* rhombohedral YTeF (space group R-3m), neutral fluorine monovacancy, 24-atom supercell, referenced to the pure elements: LAK (remark: doubtful: it includes the strain energy of another functional's geometry) E_form 5.66 eV
* Pt3S2Se4 (space group P3m1), neutral S vacancy (site 1 of 2), 36-atom cell, from the pure elements: MACE-MPA-0 (machine-learned potential) (remark: doubtful: it includes the strain energy of another functional's geometry) E_form 1.03 eV
* trigonal Ga2AlAs3 (space group P3m1), neutral aluminum-on-gallium antisite defect (site 2 of 2), 24-atom supercell, referenced to the pure elements: SevenNet-l3i5 (machine-learned potential) E_form -0.32 eV
* rhombohedral Al2AsSb (space group R3m), neutral arsenic monovacancy, 28-atom supercell, referenced to the pure elements: DFT (PBE) E_form 3.70 eV
* GaAlInN3 (space group P3m1), neutral Al-on-Ga antisite, 24-atom cell, from the pure elements: AM05 (remark: doubtful: it includes the strain energy of another functional's geometry) E_form -2.06 eV
* tetragonal GeSi5N8 (space group I-4), neutral germanium-on-silicon antisite defect (site 2 of 2), 28-atom supercell, referenced to the pure elements: DFT (PBEsol) E_form 2.28 eV
* triclinic GaAl2AsSb2 (space group P1), neutral interstitial aluminum, 24-atom supercell, referenced to the pure elements: DFT (r2SCAN) (remark: doubtful: it includes the strain energy of another functional's geometry) E_form 1.96 eV
* orthorhombic lithium metasilicate (Li2SiO3) (space group Cmc2_1), neutral interstitial oxygen, 48-atom supercell, referenced to the pure elements: DFT (r2SCAN) E_form 2.09 eV
* BiSbSeTe2, neutral Te-on-Se antisite in a sheet, 35-atom cell, from the pure elements: PET-MAD-S 1.6 (machine-learned potential) E_form 0.41 eV
* monoclinic HfZr2TiO8 (space group Pm), neutral titanium-on-zirconium antisite defect (4-fold site), 24-atom supercell, referenced to the pure elements: DFT (r2SCAN) (remark: doubtful: it includes the strain energy of another functional's geometry) E_form 1.49 eV
* orthorhombic BaFe2Se3 (space group Cmcm), neutral selenium monovacancy (4-fold site), 24-atom supercell, referenced to the pure elements: SevenNet-0 (machine-learned potential) (remark: doubtful: it relaxed to a cell whose proportions differ from the given one's by over 8%) E_form 2.04 eV
* RuPdSi4 (space group R-3m), neutral Si vacancy (10-fold site), 24-atom cell, from the pure elements: DFT (r2SCAN) E_form 1.18 eV
* orthorhombic HZO (HfZrO4) (space group Cmmm), neutral zirconium monovacancy, 24-atom supercell, referenced to the pure elements: SevenNet-l3i5 (machine-learned potential) E_form 15.99 eV
* hexagonal MoSSe (space group P-6m2), neutral sulfur monovacancy, 24-atom supercell, referenced to the pure elements: DFT (LDA) (remark: doubtful: it includes the strain energy of another functional's geometry) E_form 3.73 eV
* Mo4Se7Te (space group P3m1), neutral Te-on-Se antisite (site 1 of 7), 36-atom cell, from the pure elements: PBE+D3(BJ) E_form 0.69 eV
* Pt4SSe3Te4 (space group P3m1), neutral Cu interstitial, 36-atom cell, from the pure elements: PBE+D3(BJ) E_form 1.02 eV
* trigonal InGa2N3 (space group P3m1), neutral gallium-on-indium antisite defect (site 1 of 2), 36-atom supercell, referenced to the pure elements: DFT (LDA) (remark: doubtful: it includes the strain energy of another functional's geometry) E_form -1.33 eV
* tetragonal Mo3B2 (space group P4/mbm), neutral molybdenum monovacancy (12-fold site), supercell size: 30 atoms, chemical potential limit: Mo-rich: DFT (r2SCAN) (remark: doubtful: it includes the strain energy of another functional's geometry) E_form 1.42 eV
* trigonal HfZr2CN2 (space group P3m1), neutral nitrogen monovacancy (next to 3 Hf and 3 Zr), 24-atom supercell, referenced to the pure elements: DFT (PBE) E_form 3.15 eV
* hexagonal lanthana (space group P-3m1), neutral oxygen monovacancy (4-fold site), +1.5% biaxial (0001) strain, 30-atom supercell, La-rich conditions: DFT (LDA) (remark: doubtful: it includes the strain energy of another functional's geometry) E_form 0.90 eV
* monoclinic Ga6NP2As3 (space group Cm), neutral phosphorus-on-arsenic antisite defect (site 1 of 3), 36-atom supercell, referenced to the pure elements: r²SCAN+D3(BJ) E_form -0.25 eV
* cubic PtInAl (space group F-43m), neutral aluminum-on-platinum antisite defect, 24-atom supercell, referenced to the pure elements: DFT (PBEsol) E_form 2.01 eV
* trigonal MgZnSe2 (space group P3m1), neutral interstitial zinc, 36-atom supercell, referenced to the pure elements: DFT (PBE) (remark: doubtful: it includes the strain energy of another functional's geometry) E_form 2.24 eV
* Li2NbBiO6 (space group R3), neutral Bi-on-Nb antisite, 40-atom cell, from the pure elements: DFT (r2SCAN) (remark: doubtful: it includes the strain energy of another functional's geometry) E_form 6.94 eV